Simulation summary

Q: What does DFT-r2SCAN give for AgCuHgGeS4 (I-4, no. 82)?
A: The E_f is -0.34 eV/atom.

Q: What does DFT-r2SCAN give for CoNi12Ag3 (P4/mmm) (remark: doubtful: it includes the strain energy of another functional's geometry)?
A: The E_f is 0.20 eV/atom.

Q: What does PET-MAD-S 1.6 (machine-learned potential) give for ZrTaNbReS8 (Cm, no. 8) (remark: doubtful: it includes the strain energy of another functional's geometry)?
A: The E_f is -1.15 eV/atom.

Task: estimate the DFT-PBEsol result for ordered Ga0.6Al0.4P0.8Sb0.2 (Cm, no. 8).
Answer: E_f -0.37 eV/atom

Q: What does DFT-r2SCAN give for SbSO (I4/mmm, no. 139)?
A: The E_f is -0.76 eV/atom.

Task: estimate the DFT-r2SCAN result for Ta2MnNi (P4/mmm).
Answer: E_f -0.07 eV/atom

Task: estimate the PET-OMat-S (machine-learned potential) result for ordered Sr0.25Ca0.75Mg (P4/mmm, no. 123).
Answer: E_f -0.06 eV/atom

Q: What does DFT-PBEsol give for HfZrGeSe6 (P3m1)?
A: The E_f is -0.70 eV/atom.

Task: estimate the DFT-r2SCAN result for ordered ZnSe0.25S0.25Te0.5 (Ama2, no. 40).
Answer: E_f -0.70 eV/atom

Q: What does DFT-PBEsol give for ScGaO3 (R-3c)?
A: The E_f is -2.64 eV/atom.

Task: estimate the optPBE-vdW result for BaCu4Se3 (Cmcm, no. 63) (remark: doubtful: it includes the strain energy of another functional's geometry).
Answer: E_f -0.61 eV/atom

Q: What does DFT-PBEsol give for Ni3In2Bi (P63/mmc)?
A: The E_f is -0.11 eV/atom.

Task: estimate the DFT-HSE06 result for TaCoRh6 (P4/mmm, no. 123) (remark: doubtful: it includes the strain energy of another functional's geometry).
Answer: E_f -0.44 eV/atom

Task: estimate the PET-OMAD-S+D3(BJ) (machine-learned potential) result for ordered CaSe0.8Te0.2 (I4/m, no. 87).
Answer: E_f -2.01 eV/atom

Q: What does DFT-r2SCAN give for ordered GeS0.75Te0.25 (C2/m, no. 12)?
A: The E_f is -0.07 eV/atom.

Task: estimate the DFT-PBEsol result for MnCoPd2Pt8 (I4mm, no. 107).
Answer: E_f -0.06 eV/atom

Q: What does DFT-r2SCAN give for InSbTe2 (Imma, no. 74)?
A: The E_f is -0.19 eV/atom.

Task: estimate the SevenNet-0 (machine-learned potential) result for CuInSbO4 (Imma, no. 74).
Answer: E_f -1.07 eV/atom

Task: estimate the DFT-HSE06 result for Ga2Al5Sb7 (R3m, no. 160) (remark: doubtful: it includes the strain energy of another functional's geometry).
Answer: E_f -0.27 eV/atom

Q: What does RPA@r2SCAN give for ordered Ti2Sn0.5Si0.5N (P-6m2, no. 187)?
A: The E_f is -1.13 eV/atom.

Q: What does DFT (LDA) give for Ti4HfSiN2 (P-6m2, no. 187)?
A: The E_f is -1.31 eV/atom.

Task: estimate the rev-vdW-DF2 result for NbPd (P4/nmm, no. 129).
Answer: E_f -0.27 eV/atom

Task: estimate the vdW-DF3-opt1 result for Cs2TeCl4Br2 (I4/mmm, no. 139).
Answer: E_f -1.50 eV/atom

Task: estimate the DFT-HSE06 result for FrInCu2S2 (C2/m, no. 12) (remark: doubtful: it includes the strain energy of another functional's geometry).
Answer: E_f -0.49 eV/atom

Q: What does MACE-MPA-0 (machine-learned potential) give for Sb4Se3 (R-3m) (remark: doubtful: it includes the strain energy of another functional's geometry)?
A: The E_f is -0.17 eV/atom.

Task: estimate the DFT-r2SCAN result for Ti3NbAl2N2 (P3m1).
Answer: E_f -1.20 eV/atom

Q: What does TM give for Ta2Ir5RuC4 (I4/mmm, no. 139) (remark: doubtful: it includes the strain energy of another functional's geometry)?
A: The E_f is 0.68 eV/atom.

Task: estimate the MACE-MPA-0 (machine-learned potential) result for RbKMgSnTe4 (P422, no. 89).
Answer: E_f -0.76 eV/atom

Q: What does SevenNet-0 (machine-learned potential) give for HfCuSi (P6_3/mmc, no. 194)?
A: The E_f is -0.57 eV/atom.

Q: What does DFT-PBEsol give for AuSn4P2 (C2/m)?
A: The E_f is -0.06 eV/atom.

Q: What does rev-vdW-DF2 give for ordered WTaS2.5Te1.5 (P3m1, no. 156)?
A: The E_f is -0.67 eV/atom.

Task: estimate the DFT-r2SCAN result for CuFe2Se4 (C2/m, no. 12) (remark: doubtful).
Answer: E_f -0.22 eV/atom